formula, symmetry, method, lattice constant a [Å], density [g cm⁻³], average nearest-neighbor distance ⟨dNN⟩ [Å]
pyrochlore Lu2Zr2O7, Fd-3m, hybrid DFT (HSE06), 10.40, 7.615, 2.119